Ba2PtB10 (space group Pbam) (temperature: 300, bands: hse06) was studied in Boltzmann transport with scattering in proportion to the density of states (r²SCAN's bands fitted to HSE06's, with spin-orbit coupling), where its undoped Seebeck coefficient at 300 K (scattering rate proportional to the DOS) equals -234 uV/K.